pre-reaction complex of the gas-phase protonolysis CoCl₂ + HN(CH₃)₂ → Co(N(CH₃)₂)Cl + HCl, quartet / r²SCAN-D4//ωB97X-D3(BJ) (remark: not checked against measurements) / relative enthalpy ΔH at 298 K (isolated reactants taken as zero) -135.5 kJ/mol